Q: What does DFT (LDA) give for AbA/BcB/CaC/AbA/BcB-stacked 5L WS2 (stacking listed bottom to top, anions in uppercase) (remark: not checked against measurements)?
A: The a (fixed at the monolayer value) is 3.131 Å, the potential step (top vacuum minus bottom vacuum) is -316.3 mV and the 2D polarization P_z (+z upward, normal to the layers) is -2.801 pC/m.

Q: What does rev-vdW-DF2 give for a 4-layer stack of WSe2 in AbA BcB CaC AcA stacking (sites lettered from the bottom, anions in capitals) (remark: not checked against measurements)?
A: The a (fixed at the monolayer value) is 3.299 Å, the areal binding energy per interlayer interface is 22.66 meV Å⁻², the potential step (top vacuum minus bottom vacuum) is -107.0 mV and the 2D polarization P_z (+z upward, normal to the layers) is -0.947 pC/m.

Q: What does r²SCAN+rVV10 give for a 5-layer stack of BN in Ab Bc Cb Bc Ca stacking (stacking listed bottom to top, anions in uppercase)?
A: The a (fixed at the monolayer value) is 2.498 Å.

Q: What does DFT (LDA) give for a 3-layer stack of α-In2Se3 (fourfold side down) in AbBcA CbBaC AbBcA stacking (stacking listed bottom to top, anions in uppercase) (remark: not checked against measurements)?
A: The a (fixed at the monolayer value) is 3.982 Å.